We ran hybrid DFT (HSE06) on K4ZrSe4 in P42/nmc and found that its calculated electronic band gap is 3.74 eV.